Crystal & Space group & Functional & Result \\
\hline
Ta4Nb2Mo & P-1 & r²SCAN & interband ε2 (0.5 eV) 107; interband ε2 (0.75 eV) 37; interband ε2 (1 eV) 17; interband ε2 (1.25 eV) 13; interband ε2 (1.5 eV) 13; interband ε2 (2 eV) 17 \\
triclinic C$_{12}$H$_{6}$N$_{4}$ & P$\bar{1}$ & HSE06 & calculated band gap 3.53 eV \\
Sc4Ru5In & P4/mmm & r²SCAN & mean interband ε2 from 800 to 2500 nm 22 \\
orthorhombic BaCoHo$_{2}$O$_{5}$ & Pnma & r2SCAN+U & electron mass (along c) 4.7 m_e; electron mass (along b) 5.7 m_e; electron mass (along a) 6.3 m_e \\
RbAgHfF6 & P-31c & r²SCAN & electrons per atom (filled shells, Rb 4p) 6.0; band centre from the valence band top (filled shells, Rb 4p) -8.52 eV; electrons per atom (filled shells, Ag 4d) 10; band centre from the valence band top (filled shells, Ag 4d) -0.46 eV; electrons per atom (filled shells, Hf 5d) 1.4; band centre from the valence band top (filled shells, Hf 5d) -4.61 eV \\
cubic Br$_{6}$Cs$_{2}$Pu & Fm$\bar{3}$m & r2SCAN+rVV10 & mean electron mass 6.10 m_e \\
ZnFeSnO4 & P4122 & HSE06 & calculated band gap 1.13 eV \\
monoclinic CrMg$_{5}$Se$_{6}$ & C2/m & r2SCAN shifted to the HSE06 gap & calculated onset above band gap 0.09 eV; onset of direct absorption at 10 per μm 3.76 eV; direct absorption at 589 nm 0.40 per μm; efficiency of an ideal solar cell 0.5 μm thick by direct absorption 12.2 % \\